Calculated properties

Crystal; System; Method; Remark; Result
gas-phase oxidative-addition TS for Co(CO)2(NO) + NH3 → CoH(NH2)(CO)2(NO); reaction path with spin multiplicity 1; ωB97X-D3(BJ); spin-contaminated; "magnitude of the imaginary wavenumber 598 1/cm; Hirshfeld fragment charge (first reactant) 0.17 e; magnitude of the net spin population on the first reactant's atoms 0.10"
transition state of the gas-phase ligand exchange IrCp(CO)2 + Al(CH3)3 → Ir(CH3)(CO)2 + Al(CH3)2Cp; step 1 of 2 on the singlet surface; ωB97X-D3(BJ); -; "magnitude of the imaginary wavenumber 170 1/cm; Hirshfeld fragment charge (first reactant) 0.21 e"
transition state of the gas-phase reaction MoO2Br2 + Si(NH2)4 → MoO2(NHSi(NH2)3)Br + HBr; "singlet path; second reactant: a molecular model of an amino group; surface modeled: silicon nitride"; ωB97X-D3(BJ); another of the model's groups binds in the highest saddle, which may lie too low; "magnitude of the imaginary wavenumber 267 1/cm; additional inter-reactant Mo–N bond distance 2.34 Å; bond order (Mayer) of the additional Mo···N bonding interaction between the reactants 0.43; Hirshfeld fragment charge (first reactant) -0.23 e"
transition state of the gas-phase reaction CH3C(O)OH + Si(OH)3(Si(OH)3) → SiH(OH)3 + Si(OH)3(OC(O)(CH3)); "singlet path; second reactant: a molecular model of an oxygen vacancy, which is an Si-Si bond; surface modeled: silica"; ωB97X-D3(BJ); -; "magnitude of the imaginary wavenumber 385 1/cm; additional inter-reactant H–Si bond distance 2.35 Å; bond order (Mayer) of the additional H···Si bonding interaction between the reactants 0.14; Hirshfeld fragment charge (first reactant) 0.22 e"
saddle point for the gas-phase SiH2Cl2 + HI → SiHCl2I + H2 protonolysis reaction; reaction path with spin multiplicity 1; ωB97X-D3(BJ); -; "magnitude of the imaginary wavenumber 792 1/cm; additional inter-reactant Si–H bond distance 1.78 Å; bond order (Mayer) of the additional Si···H bonding interaction between the reactants 0.24; Hirshfeld fragment charge (first reactant) 0.16 e"
the transition state of the gas-phase reaction CoCp2 + Si(NH2)4 → Co(NHSi(NH2)3)Cp + CpH; "quartet path; second reactant: a molecular model of an amino group; surface modeled: silicon nitride"; ωB97X-D3(BJ); another of the model's groups binds in the highest saddle, which may lie too low; "magnitude of the imaginary wavenumber 1096 1/cm; additional inter-reactant Co–N bond distance 2.19 Å; bond order (Mayer) of the additional Co···N bonding interaction between the reactants 0.38; Hirshfeld fragment charge (first reactant) -0.02 e; Nα − Nβ on the first reactant fragment 2.87"
transition state of the gas-phase silylation Rh(C2H4)2Cp + SiH4 → Rh(C2H4)2(SiH3) + CpH; step 2 of 2 on the singlet surface; ωB97X-D3(BJ); -; "magnitude of the imaginary wavenumber 1285 1/cm; additional inter-reactant Rh–H bond distance 1.79 Å; bond order (Mayer) of the additional Rh···H bonding interaction between the reactants 0.30; additional inter-reactant C–H bond distance 1.61 Å; bond order (Mayer) of the additional C···H bonding interaction between the reactants 0.28; Hirshfeld fragment charge (first reactant) 0.01 e"
transition state of the gas-phase oxidative addition Ru(C2H5)Cp(CO) + CH3CH2I → Ru(C2H5)2CpI(CO); reaction path with spin multiplicity 1; ωB97X-D3(BJ); -; "magnitude of the imaginary wavenumber 426 1/cm; Hirshfeld fragment charge (first reactant) -0.05 e"
transition state of the gas-phase ligand exchange Ni(CH2CHCH2)Cp + AlH(CH3)2 → NiHCp + Al(CH2CHCH2)(CH3)2; step 1 of 2 on the singlet surface; ωB97X-D3(BJ); spin-contaminated; "magnitude of the imaginary wavenumber 263 1/cm; additional inter-reactant Ni–Al bond distance 2.67 Å; bond order (Mayer) of the additional Ni···Al bonding interaction between the reactants 0.22; Hirshfeld fragment charge (first reactant) 0.19 e; magnitude of the net spin population on the first reactant's atoms 0.02"
gas-phase oxidative-addition TS for RhCl3 + H2 → RhH2Cl3; step 2 of 2 on the singlet surface; ωB97X-D3(BJ); -; "magnitude of the imaginary wavenumber 128 1/cm; Hirshfeld fragment charge (first reactant) -0.13 e"
gas-phase silylation TS for RhCl(CO)2 + Si2Cl6 → Rh(SiCl3)(CO)2 + SiCl4; step 1 of 2 on the singlet surface; ωB97X-D3(BJ); -; "magnitude of the imaginary wavenumber 119 1/cm; additional inter-reactant Rh–Si bond distance 2.68 Å; bond order (Mayer) of the additional Rh···Si bonding interaction between the reactants 0.26; additional inter-reactant Rh–Cl bond distance 2.54 Å; bond order (Mayer) of the additional Rh···Cl bonding interaction between the reactants 0.39; Hirshfeld fragment charge (first reactant) 0.01 e"
gas-phase oxidative-addition TS for IrH(CO)3 + H2 → IrH3(CO)3; reaction path with spin multiplicity 1; ωB97X-D3(BJ); -; "magnitude of the imaginary wavenumber 222 1/cm; Hirshfeld fragment charge (first reactant) -0.01 e"
the transition state of the gas-phase ligand exchange TaF5 + Al(CH3)3 → Ta(CH3)F4 + Al(CH3)2F; singlet path, step 2 of 2; ωB97X-D3(BJ); -; "magnitude of the imaginary wavenumber 100 1/cm; Hirshfeld fragment charge (first reactant) -0.17 e"
transition state of the gas-phase reaction RuCp2 + Si(NH2)4 → Ru(NH2)Cp + Si(NH2)3(cyclo[CHCHCHCHCH]); "singlet path, step 2 of 2; second reactant: a molecular model of an amino group; surface modeled: silicon nitride"; ωB97X-D3(BJ); another of the model's groups binds in the highest saddle, which may lie too low; "magnitude of the imaginary wavenumber 45 1/cm; additional inter-reactant Ru–N bond distance 2.17 Å; bond order (Mayer) of the additional Ru···N bonding interaction between the reactants 0.40; Hirshfeld fragment charge (first reactant) 0.07 e"
gas-phase ligand-exchange TS for MoBr4 + Si2H6 → MoHBr3 + SiH3SiH2Br; along the triplet reaction coordinate; ωB97X-D3(BJ); -; "magnitude of the imaginary wavenumber 186 1/cm; additional inter-reactant Mo–Si bond distance 2.82 Å; bond order (Mayer) of the additional Mo···Si bonding interaction between the reactants 0.38; Hirshfeld fragment charge (first reactant) 0.02 e; Nα − Nβ on the first reactant fragment 1.95"
transition-state structure for vapor-phase formation of Hf(CH3)Cl3 and SiCl(OSiH3)3 from HfCl4 and Si(CH3)(OSiH3)3; "singlet path; second reactant: a molecular model of a methyl; surface modeled: a low-k organosilicate"; ωB97X-D3(BJ); another of the model's groups binds in the highest saddle, which may lie too low; "magnitude of the imaginary wavenumber 144 1/cm; additional inter-reactant Hf–Si bond distance 2.93 Å; bond order (Mayer) of the additional Hf···Si bonding interaction between the reactants 0.12; additional inter-reactant Hf–O bond distance 2.25 Å; bond order (Mayer) of the additional Hf···O bonding interaction between the reactants 0.35; Hirshfeld fragment charge (first reactant) -0.03 e"
transition state of the gas-phase protolysis Ir(acac)(CO)2 + N2H4 → Ir(NH2NH)(CO)2 + Hacac; "singlet path; Hacac: acetylacetone (enol), acac: acetylacetonate"; ωB97X-D3(BJ); -; "magnitude of the imaginary wavenumber 109 1/cm; additional inter-reactant Ir–H bond distance 2.23 Å; bond order (Mayer) of the additional Ir···H bonding interaction between the reactants 0.18; Hirshfeld fragment charge (first reactant) 0.06 e"
the transition state of the gas-phase protolysis Ru(CH3)Cp(CO)2 + CH3OH → Ru(CH3O)Cp(CO)2 + CH4; singlet path; ωB97X-D3(BJ); -; "magnitude of the imaginary wavenumber 1022 1/cm; additional inter-reactant Ru–H bond distance 1.89 Å; bond order (Mayer) of the additional Ru···H bonding interaction between the reactants 0.18; Hirshfeld fragment charge (first reactant) 0.20 e"
gas-phase oxidative-addition TS for Ir(CH2CHCH2)(CO)2 + NH3 → IrH(CH2CHCH2)(NH2)(CO)2; reaction path with spin multiplicity 1; ωB97X-D3(BJ); -; "magnitude of the imaginary wavenumber 1217 1/cm; Hirshfeld fragment charge (first reactant) 0.05 e"
gas-phase oxidative-addition TS for RhH(CO)3 + H2 → RhH3(CO)3; step 2 of 2 on the singlet surface; ωB97X-D3(BJ); -; "magnitude of the imaginary wavenumber 793 1/cm; Hirshfeld fragment charge (first reactant) 0.06 e"
transition state of the gas-phase silylation Ru(MeCp)2 + SiH4 → Ru(MeCp)(SiH3) + MeCpH; "singlet path, step 2 of 2; MeCpH: 1-methylcyclopentadiene"; ωB97X-D3(BJ); -; "magnitude of the imaginary wavenumber 770 1/cm; additional inter-reactant Ru–H bond distance 1.65 Å; bond order (Mayer) of the additional Ru···H bonding interaction between the reactants 0.50; Hirshfeld fragment charge (first reactant) 0.21 e"
transition state of the gas-phase ligand exchange Ir(acac)(CO)2 + BH3 → IrH(CO)2 + BH2OC(CH3)(CHC(CH3)(O)); "singlet path, step 1 of 2; acac: acetylacetonate"; ωB97X-D3(BJ); -; "magnitude of the imaginary wavenumber 118 1/cm; Hirshfeld fragment charge (first reactant) 0.30 e"
activated complex in the gas-phase protolytic reaction TaF5 + HN(CH3)2 → Ta(N(CH3)2)F4 + HF; reaction path with spin multiplicity 1; ωB97X-D3(BJ); -; "magnitude of the imaginary wavenumber 152 1/cm; Hirshfeld fragment charge (first reactant) -0.16 e"
transition state of the gas-phase reaction Hf(CH3)2Cp2 + SiF(OH)(OSiH3)2 → Hf(OSiF(OSiH3)2)(CH3)Cp2 + CH4; "singlet path; second reactant: a molecular model of a silanol beside a fluoride; surface modeled: silica"; ωB97X-D3(BJ); -; "magnitude of the imaginary wavenumber 333 1/cm; additional inter-reactant Hf–H bond distance 2.27 Å; bond order (Mayer) of the additional Hf···H bonding interaction between the reactants 0.14; Hirshfeld fragment charge (first reactant) 0.05 e"